Calculated properties

r2SCAN meta-GGA gives C15 KBi₂ (remark: doubtful: the k-mesh, or the interpolation on it, may be too coarse) an E_form of -0.39 eV per atom.

PBEsol+D3(BJ) predicts that a two-dimensional (2D) nanosheet of Ge₂CO₂ (I4̄m2) (1 layer) has an electron effective mass of 0.33 m₀.

r2SCAN meta-GGA gives the Al_Sn defect (next to 2 Au and 4 Cu) in AuCu₃Sn₄ (P2/m) (1 in 16) a density of states N(E) averaged over approximately EF ± 0.4 eV of 0.334 states/eV per atom.

PET-OMat-S (machine-learned potential) gives the (001) surface of scheelite-type PbWO4 (I41/a) (11.6 Å film) a surface energy of 0.22 J/m².

r2SCAN meta-GGA predicts that the V_O× defect (next to 1 H) in KH₂PO₃S (Cm) (32-atom cell) has a mean outward relaxation of the nearest neighbours around the defect of -0.970 Å and a greatest distance moved by any host atom of 0.995 Å.

DFT (PBEsol) gives the As_P× defect in Al₃PAsSb (P3m1) (24-atom cell) a mean outward relaxation of the nearest neighbours around the defect of 0.058 Å and a greatest distance moved by any host atom of 0.080 Å.

DFT (PBE) predicts that a (112̄0)-oriented ordered InP₀.₅Sb₀.₅ surface (P3m1) (8.7 Å film) has an ionization potential (IP) of 4.94 eV.

mBJ gives the Ge_Al defect (site 1 of 3) in Al₃B₅N₈ (Cm) (1 in 6) a net μ_spin per cell of 1 μB and a largest on-site spin moment of 0.213 μB.

r2SCAN meta-GGA predicts that a (001)-oriented Te surface (Pm3̄m) (12.8 Å film) has a density of states N(E) averaged over approximately EF ± 0.2 eV of 0.521 states/eV per atom.

DFT (PBEsol) gives the Mg_Mn defect (site 2 of 2) in Mn₃AgN (C222) (1 in 18) a unit cell dimension a of 5.491 Å, a unit-cell parameter b of 5.490 Å, a cell length c of 3.877 Å, a mean dopant–neighbour distance over the 2 closest atoms of 2.014 Å and a ΔV_atom/V_atom of 1.247 %.

DFT (PBEsol) gives MnZnSe2 (P-3m1) a bulk modulus B0 of 70 GPa. Experiment gives Zn0.5Mn0.5Se (alloy) a bulk modulus of 55 GPa (ultrasonic).

PBE+D3(BJ) gives VSSe (P3m1) a density of states N(E) averaged over approximately EF ± 0.2 eV of 0.787 states/eV per atom and an average vF of 2.980 10⁵ m/s.

DFT (PBE) predicts that the Ca_Ag× defect in CaAg₂P₂ (I4/mmm) (25-atom cell) has a density of states N(E) averaged over approximately EF ± 0.4 eV of 0.350 states/eV per atom.

DFT (PBE) gives CaSO₃ (Pnma) a mass per unit volume of 2.782 g/cm3, an average nearest-neighbor distance ⟨dNN⟩ of 1.722 Å, a unit cell dimension a of 6.762 Å, a unit-cell parameter b of 8.387 Å, a cell length c of 5.059 Å and an average nearest-neighbor distance around S (CN = 3) of 1.554 Å.

DFT (PBE) predicts that the Ge_N defect in ScN (I4/mmm) (under -3% of biaxial strain in the (001) plane, 12.5% Ge) has a unit cell dimension a of 3.094 Å, a cell length c of 4.834 Å, a mean dopant–neighbour distance over the 6 closest atoms of 2.389 Å and a ΔV_atom/V_atom of 5.052 %.

DFT (PBEsol) predicts that In₂PN (P4̄m2) has a maximum zone-centre vibrational frequency of the computational cell of 453.7 cm⁻¹ and a mixing energy relative to InP and InN in the F4̄3m structure of 144.7 meV per atom.

r2SCAN meta-GGA gives a (001)-oriented FeB-type MnB surface (8.1 Å film) (remark: doubtful) a work function Φ of 4.63 eV.

DFT (PBE) predicts that the (11-20) surface of ZnHgSTe (P3m1) (4.3 Å film) has an ionization potential (IP) of 5.75 eV.

r2SCAN+D3(BJ)-ATM gives HfPtSi (Pnma) (remark: doubtful: it includes the strain energy of another functional's geometry) an E_form of -1.19 eV per atom.

r2SCAN meta-GGA predicts that the (001) surface of TiO2 (Pnma) (4.5 Å film) has an electron affinity of 4.07 eV. Measurements on TiO2 (phase not stated) find an electron affinity of 4.2 eV (approximate, solar cell photoanode).

DFT-LDA predicts that a sheet of TiS2 (P-3m1) (3 layers) (remark: doubtful) has a density of states N(E) averaged over approximately EF ± 0.2 eV of 0.174 states/eV per atom.

DFT (PBEsol) gives a (0001)-oriented 4H-Ge surface (6.7 Å film, hydrogen-capped) an ionization potential (IP) of 4.59 eV.

DFT (PBEsol) predicts that AlW₂Mo₃ (Pm) has an atomic volume of 15.3 Å3/atom.

HSE06@PBE predicts that a (110)-oriented zinc blende MgSe surface (F4̄3m) (8.4 Å film) has an ionization potential (IP) of 6.95 eV.

WC predicts that a (0001)-oriented Li₃Ga₂ surface (R3̄m) (4.6 Å film) (remark: doubtful: it includes the strain energy of another functional's geometry) has a surface energy of 0.75 J/m².

HSEsol gives the V_O× defect (4-fold site) in ordered Hf₀.₅Zr₀.₂₅Ti₀.₂₅O₂ (I4̄2m) (24-atom cell) a calculated max. energy gap near EF of 3.074 eV and a calculated ε(lowest unoccupied) − ε(highest occupied) of 1.651 eV.

DFT (PBE) gives the (010) surface of MgV2O6 (C2/m) (3.5 Å film) an ionization potential (IP) of 7.35 eV.

DFT (PBEsol) predicts that a (112̄0)-oriented In₂GaAs₃ surface (P3m1) (4.2 Å film) has a surface energy of 0.46 J/m².

DFT-LDA gives Si substituting for Ga in CuPt-ordered GaAlAs2 (R3m) (1 in 7) a calculated max. energy gap near EF of 0.717 eV and a calculated ε(lowest unoccupied) − ε(highest occupied) of 0.000 eV.

r2SCAN meta-GGA gives rutile MnF₂ (remark: not the ground state) a largest on-site spin moment of 4.534 μB. In the lab, it shows an ordered moment of 5 μB (rutile, for Mn).

DFT (PBEsol) gives the (10-11) surface of SrCd2As2 (P-3m1) (6.8 Å film) an electron affinity of 3.21 eV.

PBE+SOC gives a (100) thin film of NiGe (about 8 Å thick, with Al for the outermost Ge) a calculated bandgap energy of 0.00 eV.